rev-vdW-DF2 run on theta-Al13Fe4 [C2/m] finished: atomic volume = 14.2 A^3/atom